{"formula": "Ca1 Mg6 Pd1", "sg": "P4/mmm, no. 123", "xc": "r2SCAN", "calculated band gap Eg [eV]": 0.00}
{"formula": "Ag4 S1 Se1 Si2 Te6 Zn2", "sg": "P1, no. 1", "xc": "HSE06", "calculated band gap Eg [eV]": 0.84}
{"formula": "Hf1 Ni3 Pd1 Sb4 Ti2", "sg": "Pm, no. 6", "xc": "r2SCAN", "volume per atom [Å³ per atom]": 18.6}
{"formula": "Fe2 Ni9 Pb1", "sg": "P4/mmm, no. 123", "case": "in the Fe2Ni9Ge lattice", "xc": "optB88-vdW", "net spin moment [Bohr magnetons per atom]": 0.80}
{"formula": "Ge1 Ir1 Mo1 Re1", "sg": "F-43m, no. 216", "case": "in the MoMnIrGe lattice", "xc": "PET-OMat-S (machine-learned potential)", "bulk modulus K [GPa]": 336}
{"formula": "La1 Sc1 Zn6", "sg": "P4/mmm, no. 123", "xc": "WC", "D(E) averaged from about 0.2 eV below to about 0.2 eV above EF [states/eV per atom]": 0.357}
{"formula": "Bi4 S1 Se1 Te4", "sg": "Pm, no. 6", "xc": "HSE06+D3", "calculated band gap Eg [eV]": 0.98}
{"formula": "Cs2 Hf1 Pb1 Se4", "sg": "P2/m, no. 10", "xc": "LDA", "remark": "doubtful: it includes the strain energy of another functional's geometry", "formation energy from the elements [eV/atom]": -1.14}
{"formula": "Cd1 Pb2 Se4 Zn1", "sg": "Pmmm, no. 47", "xc": "vdW-DF2", "D(E) averaged from about 0.2 eV below to about 0.2 eV above EF [states/eV per atom]": 0.261}
{"formula": "Ba1 O8 Sb2 Si1", "sg": "C2/m, no. 12", "xc": "r2SCAN", "volume per atom [Å³ per atom]": 14.6}
{"formula": "L12 PtNi3", "sg": "Pm-3m", "case": "+3% uniaxial strain along [110], other dimensions held", "xc": "PBEsol", "mean distance to the closest neighbouring atom [Å]": 2.545, "smallest first-neighbour distance of nickel [Å]": 2.545, "largest Ni–ligand distance in the first coordination shell [Å]": 2.621}
{"formula": "Ba2MnTeO6", "sg": "Fm-3m", "xc": "PET-OMat-S (machine-learned potential)", "polycrystalline shear modulus in the Voigt-Reuss-Hill approximation [GPa]": 59.71, "Young's modulus (Voigt–Reuss–Hill average) [GPa]": 152.3, "C11 [GPa]": 171.2, "C12 [GPa]": 84.22, "C44 [GPa]": 73.85, "νH": 0.276}